Task: estimate the r2SCAN+D3(BJ) result for V substituting for Ta in HfTaSnSe6 (P3m1) (1 in 4) (remark: doubtful: the cell may not be fully relaxed).
Answer: lattice parameter a 3.690 Å, cell length c 18.61 Å, mean distance between the dopant and its 6 nearest neighbours 2.578 Å and relative change in volume per atom -0.312 %